r²SCAN run on Ti6Al2N [P-3m1], neutral Al-on-Ti antisite, 27-atom cell finished: mean outward shift of the defect site's first shell of neighbours = -0.018 Å, largest shift of a host atom = 0.083 Å
HSE run on RbScS2O8 [P-3], neutral O vacancy (4-fold site), 36-atom cell (remark: doubtful: the cells may differ in a second way, such as a distortion that only some of them made, so their differences needn't come from the stated change) finished: mean outward shift of the defect site's first shell of neighbours = -0.074 Å, largest shift of a host atom = 0.255 Å
r²SCAN run on InGa2Al4P7 [#44], neutral P vacancy (VP) (site 3 of 7), 28-atom supercell finished: mean outward shift of the defect site's first shell of neighbours = -0.104 Å, largest shift of a host atom = 0.891 Å
r²SCAN run on Pd4Ag [#166], neutral Ag vacancy (VAg), 35-atom supercell finished: mean outward shift of the defect site's first shell of neighbours = -0.038 Å, largest shift of a host atom = 0.048 Å
r²SCAN run on ordered W0.25Mo0.75P1.5As0.5 [#8], neutral antisite Mo on the P sublattice (MoP) (site 3 of 6), 36-atom supercell finished: mean outward shift of the defect site's first shell of neighbours = 0.117 Å, largest shift of a host atom = 0.424 Å
r²SCAN run on NbCo4Ni [F-43m], neutral Nb-on-Co antisite, 24-atom cell finished: mean outward shift of the defect site's first shell of neighbours = 0.060 Å, largest shift of a host atom = 0.115 Å
r²SCAN run on Rb2Sn2O3 [#166], neutral Rb vacancy (VRb) (site 2 of 2), 28-atom supercell finished: mean outward shift of the defect site's first shell of neighbours = 0.152 Å, largest shift of a host atom = 0.156 Å
r²SCAN run on Sc5TiAs6 [#12], neutral As vacancy (VAs) (site 1 of 2), 36-atom supercell finished: mean outward shift of the defect site's first shell of neighbours = 0.081 Å, largest shift of a host atom = 0.163 Å
r²SCAN run on CaPd3S4 [#223], neutral Ca vacancy (VCa), 32-atom supercell finished: mean outward shift of the defect site's first shell of neighbours = 0.010 Å, largest shift of a host atom = 0.076 Å
r²SCAN run on InGaAs2 [P-4m2], neutral Ga vacancy, 32-atom cell finished: mean outward shift of the defect site's first shell of neighbours = -0.169 Å, largest shift of a host atom = 0.212 Å
GGA-PBEsol run on In5Ga2P2As5 [#44], neutral antisite As on the In sublattice (AsIn) (next to 3 As and 1 P), 28-atom supercell finished: mean outward shift of the defect site's first shell of neighbours = -0.015 Å, largest shift of a host atom = 0.047 Å
r²SCAN run on Sr3HfAl2O9 [#164], neutral O vacancy (VO) (next to 1 Al and 1 Hf), 45-atom supercell finished: mean outward shift of the defect site's first shell of neighbours = 0.185 Å, largest shift of a host atom = 0.213 Å
r²SCAN+D3(BJ) run on InAlSe3 [#36], neutral antisite In on the Al sublattice (InAl), 30-atom supercell finished: mean outward shift of the defect site's first shell of neighbours = 0.167 Å, largest shift of a host atom = 0.231 Å
r²SCAN run on Ti7WCu8 [#38], neutral Ti vacancy (VTi) (site 2 of 5), 32-atom supercell finished: mean outward shift of the defect site's first shell of neighbours = -0.069 Å, largest shift of a host atom = 0.349 Å
r²SCAN run on ordered Mg0.5Zn0.5La [#225], neutral Mg vacancy (VMg), 32-atom supercell finished: mean outward shift of the defect site's first shell of neighbours = -0.150 Å, largest shift of a host atom = 0.150 Å
r²SCAN+D3(BJ) run on WSSe [#6], neutral S vacancy (VS) (site 1 of 4), 24-atom supercell finished: mean outward shift of the defect site's first shell of neighbours = -0.043 Å, largest shift of a host atom = 0.052 Å
r²SCAN run on V3S5 [P1], neutral S vacancy (site 1 of 10), 32-atom cell (remark: doubtful) finished: mean outward shift of the defect site's first shell of neighbours = 0.173 Å, largest shift of a host atom = 0.258 Å
r²SCAN run on Pd5In [R32], neutral Pd vacancy (next to 3 In and 9 Pd), 24-atom cell finished: mean outward shift of the defect site's first shell of neighbours = -0.035 Å, largest shift of a host atom = 0.065 Å
r²SCAN run on IrCu2Al3 [#123], neutral Cu vacancy (VCu), 24-atom supercell finished: mean outward shift of the defect site's first shell of neighbours = -0.034 Å, largest shift of a host atom = 0.078 Å
r²SCAN run on Ti2TaW3N6 [#25], neutral antisite Ta on the W sublattice (TaW) (site 2 of 2), 24-atom supercell finished: mean outward shift of the defect site's first shell of neighbours = 0.018 Å, largest shift of a host atom = 0.027 Å
r²SCAN run on MgLa7 [#225], neutral La vacancy (VLa) (next to 12 La), 32-atom supercell finished: mean outward shift of the defect site's first shell of neighbours = 0.100 Å, largest shift of a host atom = 0.100 Å
r²SCAN+D3(BJ) run on IrPt2S6 [C2/m], neutral S vacancy (next to 3 Pt), 27-atom cell finished: mean outward shift of the defect site's first shell of neighbours = -0.007 Å, largest shift of a host atom = 0.057 Å
r²SCAN run on Zr3PtN [#63], neutral N vacancy (VN), 30-atom supercell finished: mean outward shift of the defect site's first shell of neighbours = 0.070 Å, largest shift of a host atom = 0.106 Å
r²SCAN run on NiIn2Te4 [#82], neutral antisite Ni on the In sublattice (NiIn) (site 1 of 2), 35-atom supercell finished: mean outward shift of the defect site's first shell of neighbours = -0.368 Å, largest shift of a host atom = 0.397 Å
r²SCAN+D3(BJ) run on ordered In0.25Ga0.75Se0.875S0.125 [#156], neutral Se vacancy (VSe) (site 6 of 7), 48-atom supercell finished: mean outward shift of the defect site's first shell of neighbours = -0.350 Å, largest shift of a host atom = 0.351 Å
r²SCAN run on Zr6B2CS3 [#2], neutral antisite C on the B sublattice (CB), 36-atom supercell finished: mean outward shift of the defect site's first shell of neighbours = -0.037 Å, largest shift of a host atom = 0.046 Å
r²SCAN run on PtGaSi [#216], neutral Ga vacancy (VGa), 48-atom supercell finished: mean outward shift of the defect site's first shell of neighbours = -0.103 Å, largest shift of a host atom = 0.103 Å
r²SCAN run on Ga6N5Sb [#6], neutral N vacancy (VN) (site 5 of 5), 24-atom supercell finished: mean outward shift of the defect site's first shell of neighbours = -0.071 Å, largest shift of a host atom = 0.291 Å
r²SCAN+D3(BJ) run on Hf3TaSe8 [#164], neutral antisite Ta on the Hf sublattice (TaHf) (site 2 of 2), 36-atom supercell finished: mean outward shift of the defect site's first shell of neighbours = -0.042 Å, largest shift of a host atom = 0.047 Å
r²SCAN+D3(BJ) run on Pt3SnSeS7 [#8], neutral S vacancy (VS) (site 4 of 7), 24-atom supercell finished: mean outward shift of the defect site's first shell of neighbours = 0.036 Å, largest shift of a host atom = 0.071 Å
r²SCAN run on MgAg2GeS4 [#31], neutral S vacancy (VS) (site 1 of 3), 32-atom supercell finished: mean outward shift of the defect site's first shell of neighbours = -0.130 Å, largest shift of a host atom = 1.258 Å
r²SCAN run on CaYAgIn [F-43m], neutral Ag-on-Ca antisite, 32-atom cell finished: mean outward shift of the defect site's first shell of neighbours = -0.174 Å, largest shift of a host atom = 0.193 Å